First-principles data

formula & system & functional & result \\
\hline
aqueous-phase [MoO$_3$(C$_6$H$_4$NO$_2$)(H$_2$O)]− & distorted octahedral, singlet, ligand bound by 1 carboxyl O and 1 ring N; ligand, in any protonation state: picolinate & B3LYP-D4/C-PCM with no outer waters & O-H bond length of the most positive H 0.971 Å; zero-point energy 333.3 kJ/mol; coordination number of Mo 6 \\
aqueous [Ru(NH3)4(H2O)2]²⁺ & octahedral, singlet & B3LYP-D4/C-PCM with no outer waters & O-H bond length of the most positive H 0.971 Å; zero-point energy 540.4 kJ/mol; coordination number of Ru 6 \\
aqueous [Ga(C3H3NS)(H2O)5]³⁺ & octahedral, singlet, ligand bound by 1 ring N; ligand, in any protonation state: thiazole & B3LYP-D4/C-PCM with no outer waters & O-H bond length of the most positive H 0.974 Å; zero-point energy 483.6 kJ/mol; coordination number of Ga 6 \\
aqueous-phase [MoOF$_3$(OH)(H$_2$O)]− & spin doublet, distorted octahedral coordination & B3LYP-D4/C-PCM with no outer waters & O-H bond length of the most positive H 0.971 Å; zero-point energy 120.9 kJ/mol; coordination number of Mo 6 \\
[In(C$_2$H$_3$O$_3$)(H$_2$O)$_4$]²⁺ dissolved in water & octahedral, singlet, ligand bound by 1 alcohol OH and 1 carboxyl O, protonated at coordinated alcohol O; ligand, in any protonation state: glycolate & B3LYP-D4/C-PCM with no outer waters & O-H bond length of the most positive H 0.975 Å; zero-point energy 407.4 kJ/mol; coordination number of In 6 \\
aqueous-phase [Ce(C$_{10}$H$_{12}$N$_2$O$_8$)(H$_2$O)$_2$]− & distorted dodecahedral, doublet, ligand bound by 2 amine N and 4 carboxyl O; ligand, in any protonation state: ethylenediaminetetraacetate & B3LYP-D4/C-PCM with no outer waters & O-H bond length of the most positive H 0.971 Å; zero-point energy 741.8 kJ/mol; coordination number of Ce 8 \\